Simulation summary

interstitially incorporated Pt in amorphous Ru37Ta37N26, relaxed from the largest voids, mean over sites
functional: r2SCAN
remark: a learned potential made the glass
Q_B(Pt) at the TS of the lowest-E_a hop: -1.13 e
QTAIM atomic volume of Pt at the saddle point of the hop with the smallest migration barrier: 21.0 Å^3
m_Pt at the transition state (TS) of the lowest-barrier hop: 0 μ_B
NN distance of Pt (saddle point, lowest-barrier hop): 2.36 Å

orthorhombic molybdenum mononitride (Pnma), vacancy-mediated Pt diffusion, on Mo's site, paired with a vacancy of Mo, axes b < c < a
functional: r2SCAN
remark: a structure wasn't relaxed in its final electronic state
Bader charge on Pt at the saddle point: 0.51 e
magnetic moment of Pt at the transition state: 0.02 μ_B
relaxation volume at the saddle point: 1.3 Å^3
shortest Pt–N separation in the transition-state geometry: 2.11 Å
shortest Pt–Mo separation in the transition-state geometry: 2.69 Å